Calculations on trigonal K2PtC2 (space group #164) (applied [11-20]–[1-100] shear of +5.4%) with SCAN yield an energy relative to the unstrained cell of 2.485 meV/atom and a shear stress of 0.645 GPa. Calculations on trigonal MgZnO2 (space group #156) (under biaxial strain of +1.5% in the (0001) plane) with GGA-PBE yield an energy relative to the unstrained cell of 3.339 meV/atom and a mean in-plane stress, positive in tension of 2.827 GPa. Calculations on ilmenite-type CoMnO3 (uniaxial strain ∥ [0001]: +1.5%) with PET-OMat-S (machine-learned potential) yield an energy relative to the unstrained cell of 1.332 meV/atom and a uniaxial stress, positive in tension of 2.887 GPa. Calculations on tetragonal NiPb3P4 (space group #121) (under biaxial strain of +2% in the (100) plane) with MACE-MPA-0 (machine-learned potential) yield an energy relative to the unstrained cell of 1.215 meV/atom and a mean in-plane stress, positive in tension of 0.397 GPa. Calculations on Ba3B6Ge2O16 (space group P-1) (+2% biaxial strain in the (001) plane) with PET-OMAD-S (machine-learned potential) yield an energy relative to the unstrained cell of 4.385 meV/atom and a mean in-plane stress, positive in tension of 2.805 GPa. With r²SCAN, we obtain for rock-salt lithium chloride (space group #225) (uniaxial strain ∥ [111]: -2%) an energy relative to the unstrained cell of 1.872 meV/atom and a uniaxial stress, positive in tension of -1.308 GPa. With MACE-MPA-0 (machine-learned potential), we obtain for Mn5Si3-type pentamolybdenum trisilicide (uniaxial strain ∥ [0001]: -1%) an energy relative to the unstrained cell of 1.486 meV/atom and a uniaxial stress, positive in tension of -3.341 GPa. With PET-MAD-S 1.6+D3(BJ) (machine-learned potential), we obtain for zinc-blende GaSb (space group F-43m) (+2% biaxial strain in the (001) plane) an energy relative to the unstrained cell of 5.388 meV/atom and a mean in-plane stress, positive in tension of 1.494 GPa. Calculations on a sheet of WSeTe (+1.5% uniaxial strain along a shortest lattice vector) with LDA yield an energy relative to the unstrained cell of 2.427 meV/atom and a uniaxial stress, positive in tension of 1.619 N/m. Calculations on cubic LiAg2 (space group #227) (under biaxial strain of -2% in the (001) plane) with MACE-MPA-0 (machine-learned potential) yield an energy relative to the unstrained cell of 3.222 meV/atom and a mean in-plane stress, positive in tension of -1.328 GPa. Calculations on trigonal LiInTe2 (lithium indium ditelluride) (space group #156) (under biaxial strain of +2.25% in the (0001) plane) with PET-MAD-S 1.6 (machine-learned potential) yield an energy relative to the unstrained cell of 6.042 meV/atom and a mean in-plane stress, positive in tension of 1.278 GPa. Calculations on 4H-metallic silver (uniaxial strain ∥ [1-100]: +1.5%) with EAM (force field) yield an energy relative to the unstrained cell of 0.972 meV/atom and a uniaxial stress, positive in tension of 1.223 GPa. With GGA-PBEsol, we obtain for tetragonal Mg2SSe (space group #115) (uniaxial strain ∥ [001]: +0.8%) an energy relative to the unstrained cell of 0.119 meV/atom and a uniaxial stress, positive in tension of 0.205 GPa. With PBEsol+D3(BJ), we obtain for carobbiite (potassium fluoride) (+2.4% (001) biaxial strain, out-of-plane dimension fixed) an energy relative to the unstrained cell of 6.140 meV/atom and a mean in-plane stress, positive in tension of 2.161 GPa. Calculations on beta-quartz silicon(IV) oxide (+1% [0001] uniaxial strain, lateral dimensions fixed) with BKS (force field) yield an energy relative to the unstrained cell of 1.007 meV/atom and a uniaxial stress, positive in tension of 2.331 GPa. Calculations on tetragonal Pb2AlNbO6 (space group #123) (under biaxial strain of +1.5% in the (001) plane) with LDA (remark: doubtful) yield an energy relative to the unstrained cell of 5.855 meV/atom. With GGA-PBEsol, we obtain for cubic Li2PdIn (space group #216) (uniaxial strain ∥ [111]: +2%) (remark: doubtful: it includes the strain energy of another functional's geometry) an energy relative to the unstrained cell of 4.751 meV/atom. With LDA, we obtain for monoclinic LaYSc2O6 (space group #8) (under biaxial strain of -1% in the (001) plane) an energy relative to the unstrained cell of 1.078 meV/atom and a mean in-plane stress, positive in tension of -1.275 GPa. Calculations on trigonal GeSi5 (space group #156) (under biaxial strain of +2.25% in the (0001) plane) with GFN1-xTB (tight binding) yield an energy relative to the unstrained cell of 11.59 meV/atom and a mean in-plane stress, positive in tension of 3.536 GPa. With CHGNet 0.3.0 (machine-learned potential), we obtain for Ga2Al2N3As (space group P3m1) (+2% uniaxial strain along [11-20], other dimensions held) (remark: doubtful: it relaxed to a cell whose proportions differ from the given one's by over 8%) an energy relative to the unstrained cell of 2.656 meV/atom and a uniaxial stress, positive in tension of 3.270 GPa. Calculations on Ni5Au3 (space group I4/mmm) (-2% biaxial strain in the (110) plane) with EAM (force field) yield an energy relative to the unstrained cell of 4.642 meV/atom and a mean in-plane stress, positive in tension of -2.988 GPa. Calculations on VCoSi (space group F-43m) (+3% uniaxial strain along [001]) with PET-OMat-S+D3(BJ) (machine-learned potential) yield an energy relative to the unstrained cell of 8.467 meV/atom and a uniaxial stress, positive in tension of 7.121 GPa. With PET-MAD-S 1.6+D3(BJ) (machine-learned potential), we obtain for trigonal PtS2 (platinum disulphide) (space group #164) (under biaxial strain of -0.8% in the (0001) plane) (remark: doubtful: it relaxed to a cell whose proportions differ from the given one's by over 8%) an energy relative to the unstrained cell of 1.359 meV/atom and a mean in-plane stress, positive in tension of -1.467 GPa. With rigid-ion Morse (force field), we obtain for trigonal BaSrCaMgSi2O8 (space group #156) (uniaxial strain ∥ [0001]: -1.5%) an energy relative to the unstrained cell of 2.073 meV/atom and a uniaxial stress, positive in tension of -3.428 GPa. With GGA-PBE, we obtain for B2 TiZn (space group #221) (+1.6% (001) biaxial strain, out-of-plane dimension fixed) an energy relative to the unstrained cell of 4.472 meV/atom and a mean in-plane stress, positive in tension of 3.627 GPa. Calculations on AlN (aluminium nitride) (uniaxial strain ∥ [11-20]: +2%) with MEAM (force field) yield an energy relative to the unstrained cell of 1.690 meV/atom and a uniaxial stress, positive in tension of 2.070 GPa. With MACE-MPA-0 (machine-learned potential), we obtain for orthorhombic PdNiGe2 (space group #31) (under biaxial strain of -1.6% in the (010) plane) an energy relative to the unstrained cell of 3.367 meV/atom and a mean in-plane stress, positive in tension of -2.260 GPa. Calculations on cubic strontium titanium trioxide (uniaxial strain ∥ [111]: +2.4%) with PBE+U yield an energy relative to the unstrained cell of 5.586 meV/atom and a uniaxial stress, positive in tension of 6.122 GPa. Calculations on tetragonal La2PdCuSb4 (space group #115) (applied [110]–[001] shear of +1.5%) with PET-MAD-S 1.6 (machine-learned potential) yield an energy relative to the unstrained cell of 0.294 meV/atom and a shear stress of 0.276 GPa. Calculations on monoclinic HfO2 (space group P21/c) (-1% biaxial strain in the (001) plane) with PET-OMat-S (machine-learned potential) yield an energy relative to the unstrained cell of 2.969 meV/atom and a mean in-plane stress, positive in tension of -4.130 GPa. Calculations on cubic Rb3Bi (space group #225) (uniaxial strain ∥ [111]: +1.5%) with GGA-PBE yield an energy relative to the unstrained cell of 0.646 meV/atom and a uniaxial stress, positive in tension of 0.283 GPa. With r²SCAN, we obtain for cubic CuCd (space group #221) (under biaxial strain of +1% in the (001) plane) (remark: doubtful) an energy relative to the unstrained cell of 1.259 meV/atom.